DFT results

| Formula | System | Functional | Zero-point energy correction to the activation energy from the adsorbed state [eV] | ZPE(TS) − ZPE(separated reactants) [eV] | ΔE_ZPE of adsorption, prior to reaction [eV] | ZPE contribution to the overall reaction energy, from the separated reactants to the product [eV] |
|---|---|---|---|---|---|---|
| otherwise hydrogen-terminated Ge(001) 2x1 surface | reaction SiH2Br2(g) → SiH2Br* + Br* (dissociative adsorption) at the two atoms of one dimer (bare Ge and bare Ge), periodic surface cell, 2.56 nm² | r²SCAN+rVV10 | -0.01 | 0.00 | 0.01 | 0.01 |